Simulation summary

[r²SCAN+rVV10] TlPrTe2 (space group R-3m): root-mean-square displacement of thallium along the c axis at 298 K = 0.146 Å, rms displacement of Tl perpendicular to c at 298 K = 0.153 Å, root-mean-square displacement of praseodymium along the c axis at 298 K = 0.116 Å, rms displacement of Pr perpendicular to c at 298 K = 0.094 Å, root-mean-square displacement of tellurium along the c axis at 298 K = 0.108 Å, rms displacement of Te perpendicular to c at 298 K = 0.103 Å
[r²SCAN + spin-orbit coupling] PbFCl-type LaSF: S_undoped(900 K) with DOS scattering = -1017 μV/K